DFT results

With DFT (r2SCAN), we obtain for Eu4B4O11F2 (C2/c) a B/G ratio of 2.08, a longitudinal sound velocity of 5.96 km s⁻¹, a transverse acoustic velocity of 3.23 km s⁻¹, an average sound speed v$_{avg}$ of 3.60 km s⁻¹, a Debye temperature θ$_D$ of 490 K and a minimum phonon thermal conductivity of 1.4 W m⁻¹ K⁻¹.
With DFT (r2SCAN), we obtain for MgMnZn$_4$ intermetallic (F$\bar{4}$3m) (remark: metallic, and in good metals electrons carry most of the heat) a B/G ratio of 1.31, a longitudinal sound velocity of 5.23 km s⁻¹, a transverse acoustic velocity of 3.21 km s⁻¹, an average sound speed v$_{avg}$ of 3.55 km s⁻¹, a Debye temperature θ$_D$ of 427 K and a minimum phonon thermal conductivity of 1.1 W m⁻¹ K⁻¹.
With DFT (r2SCAN), we obtain for Tl2201 (Cmce) a B/G ratio of 1.94, a longitudinal sound velocity of 4.06 km s⁻¹, a transverse acoustic velocity of 2.25 km s⁻¹, an average sound speed v$_{avg}$ of 2.50 km s⁻¹, a Debye temperature θ$_D$ of 295 K and a minimum phonon thermal conductivity of 0.75 W m⁻¹ K⁻¹. Experimentally, Tl2Ba2CuO6 (Tl-2201) has a Debye temperature of 238 K (polycrystal, calorimetric, low-temperature limit, low-temperature specific heat).
With r2SCAN+U, we obtain for K$_2$NaMnF$_6$ (potassium sodium manganese fluoride) (I4/mmm) a B/G ratio of 2.26, a longitudinal sound velocity of 5.00 km s⁻¹, a transverse acoustic velocity of 2.64 km s⁻¹, an average sound speed v$_{avg}$ of 2.95 km s⁻¹, a Debye temperature θ$_D$ of 363 K and a minimum phonon thermal conductivity of 0.97 W m⁻¹ K⁻¹.
Calculations on Y3Pt12Sb (P4/mmm) with DFT (r2SCAN) (remark: metallic, and in good metals electrons carry most of the heat) yield a B/G ratio of 2.90, a longitudinal sound velocity of 4.11 km s⁻¹, a transverse acoustic velocity of 2.00 km s⁻¹, an average sound speed v$_{avg}$ of 2.24 km s⁻¹, a Debye temperature θ$_D$ of 260 K and a minimum phonon thermal conductivity of 0.68 W m⁻¹ K⁻¹.
Calculations on Zr$_2$S$_3$ (zirconium sulfide) (C2/m) with DFT (r2SCAN) (remark: metallic, and in good metals electrons carry most of the heat) yield a B/G ratio of 1.70, a longitudinal sound velocity of 5.78 km s⁻¹, a transverse acoustic velocity of 3.32 km s⁻¹, an average sound speed v$_{avg}$ of 3.69 km s⁻¹, a Debye temperature θ$_D$ of 401 K and a minimum phonon thermal conductivity of 0.92 W m⁻¹ K⁻¹.
With r2SCAN+rVV10, we obtain for RbDy$_2$Cl$_7$ (rubidium dysprosium chloride) (Pnma) a B/G ratio of 2.64, a longitudinal sound velocity of 2.99 km s⁻¹, a transverse acoustic velocity of 1.50 km s⁻¹, an average sound speed v$_{avg}$ of 1.68 km s⁻¹, a Debye temperature θ$_D$ of 166 K and a minimum phonon thermal conductivity of 0.37 W m⁻¹ K⁻¹.
Calculations on BaYMg$_6$ intermetallic (P$\bar{6}$m2) with DFT (r2SCAN) (remark: metallic, and in good metals electrons carry most of the heat) yield a B/G ratio of 3.03, a longitudinal sound velocity of 4.03 km s⁻¹, a transverse acoustic velocity of 1.93 km s⁻¹, an average sound speed v$_{avg}$ of 2.17 km s⁻¹, a Debye temperature θ$_D$ of 212 K and a minimum phonon thermal conductivity of 0.47 W m⁻¹ K⁻¹.
With r2SCAN+U, we obtain for BiCoSeO6 (P-31c) a B/G ratio of 2.07, a longitudinal sound velocity of 6.31 km s⁻¹, a transverse acoustic velocity of 3.42 km s⁻¹, an average sound speed v$_{avg}$ of 3.82 km s⁻¹, a Debye temperature θ$_D$ of 502 K and a minimum phonon thermal conductivity of 1.4 W m⁻¹ K⁻¹.
Calculations on manganese(II) metasilicate clinopyroxene with r2SCAN+U yield a B/G ratio of 1.72, a longitudinal sound velocity of 6.23 km s⁻¹, a transverse acoustic velocity of 3.56 km s⁻¹, an average sound speed v$_{avg}$ of 3.96 km s⁻¹, a Debye temperature θ$_D$ of 522 K and a minimum phonon thermal conductivity of 1.5 W m⁻¹ K⁻¹.
Calculations on Ca$_2$Pt$_4$ZnAl$_3$ intermetallic (P$\bar{4}$m2) with DFT (r2SCAN) (remark: metallic, and in good metals electrons carry most of the heat) yield a B/G ratio of 3.54, a longitudinal sound velocity of 4.22 km s⁻¹, a transverse acoustic velocity of 1.91 km s⁻¹, an average sound speed v$_{avg}$ of 2.15 km s⁻¹, a Debye temperature θ$_D$ of 243 K and a minimum phonon thermal conductivity of 0.64 W m⁻¹ K⁻¹.
With DFT (r2SCAN), we obtain for InAlP2 (P-4m2) a B/G ratio of 1.89, a longitudinal sound velocity of 6.05 km s⁻¹, a transverse acoustic velocity of 3.37 km s⁻¹, an average sound speed v$_{avg}$ of 3.75 km s⁻¹, a Debye temperature θ$_D$ of 393 K and a minimum phonon thermal conductivity of 0.88 W m⁻¹ K⁻¹.
Calculations on Zn2NBr (Pna21) with DFT (r2SCAN) yield a B/G ratio of 2.06, a longitudinal sound velocity of 3.99 km s⁻¹, a transverse acoustic velocity of 2.17 km s⁻¹, an average sound speed v$_{avg}$ of 2.42 km s⁻¹, a Debye temperature θ$_D$ of 275 K and a minimum phonon thermal conductivity of 0.67 W m⁻¹ K⁻¹.
Calculations on hexagonal yttrium(III) hydroxide with DFT (r2SCAN) yield a B/G ratio of 2.35, a longitudinal sound velocity of 5.78 km s⁻¹, a transverse acoustic velocity of 3.02 km s⁻¹, an average sound speed v$_{avg}$ of 3.37 km s⁻¹, a Debye temperature θ$_D$ of 490 K and a minimum phonon thermal conductivity of 1.6 W m⁻¹ K⁻¹.
With DFT (r2SCAN), we obtain for BaHfAs$_2$O$_8$ (P$\bar{3}$) a B/G ratio of 1.23, a longitudinal sound velocity of 3.74 km s⁻¹, a transverse acoustic velocity of 2.34 km s⁻¹, an average sound speed v$_{avg}$ of 2.58 km s⁻¹, a Debye temperature θ$_D$ of 308 K and a minimum phonon thermal conductivity of 0.75 W m⁻¹ K⁻¹.
Calculations on CaLaRhAu (Amm2) with DFT (r2SCAN) (remark: metallic, and in good metals electrons carry most of the heat) yield a B/G ratio of 2.66, a longitudinal sound velocity of 3.53 km s⁻¹, a transverse acoustic velocity of 1.76 km s⁻¹, an average sound speed v$_{avg}$ of 1.98 km s⁻¹, a Debye temperature θ$_D$ of 203 K and a minimum phonon thermal conductivity of 0.47 W m⁻¹ K⁻¹.